{"compound": "C₈H₆CaO₅", "space_group": "P2₁/c", "method": "r2SCAN+rVV10", "calculated monolayer bandgap Eg [eV]": 4.03, "calculated smallest direct gap of the isolated layer [eV]": 4.05}
{"compound": "Gd₂SnAt₂", "space_group": "P-3m1", "method": "HSE06", "calculated monolayer bandgap Eg [eV]": 0.36}
{"compound": "Pb₅Sb₂S₈", "space_group": "P-3m1", "method": "r2SCAN+rVV10", "calculated monolayer bandgap Eg [eV]": 0.63, "calculated monolayer band gap with spin-orbit coupling [eV]": 0.43}
{"compound": "MnCl₂", "space_group": "R-3m", "method": "HSE06", "calculated monolayer bandgap Eg [eV]": 4.67}